Compound & Symmetry & Functional & CIELAB lightness L* & Colour parameter a* & Yellowness (b*) & CIE 1976 a,b chroma \\
\hline
Ba2Mo2N5 & C2/m & DFT (r2SCAN) & 61 & 0.00 & 3 & 3 \\
AgBiSn2S4 & P2/m & DFT (r2SCAN) & 78 & -2 & 5 & 6 \\
LaAu4Al & Cmmm & DFT (r2SCAN) & 81 & -1 & 22 & 22 \\
FeRh4Zn2In & P4/mmm & DFT (r2SCAN) & 80 & 0.00 & -1 & 1 \\
Hf5NbZn4 & P4/mmm & DFT (r2SCAN) & 78 & 1 & 1 & 1 \\
Sr2Ag4SnBi3 & P-4m2 & r²SCAN+rVV10 & 70 & 0.00 & -2 & 2 \\
AuInSn & F-43m & DFT (r2SCAN) & 90 & -5 & 8 & 9 \\
InSb2Se & P21/m & r²SCAN+rVV10 & 79 & -1 & -3 & 3 \\
Ir2Al8Ge & C2/m & DFT (r2SCAN) & 79 & 0.00 & -3 & 3 \\
GeSe2F5 & C2/m & r²SCAN+rVV10 & 41 & 0.00 & -4 & 4 \\
VCrPt2 & P4/mmm & DFT (r2SCAN) & 80 & 0.00 & -4 & 4 \\
In2Ga3Bi2 & C2/m & r²SCAN+rVV10 & 91 & 1 & 1 & 1 \\
Ca3Rh4In4 & I-43m & DFT (r2SCAN) & 75 & 5 & 1 & 5 \\
YbAu2 & I4/mmm & DFT (r2SCAN) & 79 & -7 & 4 & 8 \\
Y10RuAl3 & P63/mmc & DFT (r2SCAN) & 79 & -3 & 0.00 & 3 \\
Sc4WRu5 & P4/mmm & DFT (r2SCAN) & 76 & 4 & 3 & 5 \\